| compound | symmetry | case | method | result |
|---|---|---|---|---|
| AlSc$_{2}$N$_{3}$ | I4/mmm | (001) face, slab thickness = 19.6 Å | RPBE | electron affinity (EA) 2.50 eV |
| monoclinic NaOH | - | (010) face, slab thickness = 5.1 Å | PBEsol | surface energy per unit area 0.50 J/m² |
| Ti$_{2}$CaPbO$_{6}$ | I-42m | - | PBE | enthalpy of formation -2.67 eV per atom |
| MoNiSi4 | C2/m | - | PBEsol | near-Fermi-level density of states (DOS, window half-width ≈ 0.4 eV) 0.322 states/eV per atom; frequency of the highest optical mode at Γ in the computed cell 432.8 cm^-1 |